Calculated properties

- normal Ge–Ge bond carrying an added O atom close to the Ge(001)/GeO2 interface, 1.1 Å into the Ge from interface 1: HISS (remark: one site in one model; shallow levels aren't counted) equilibrium charge state for any Fermi level position in the Ge gap 0.00 e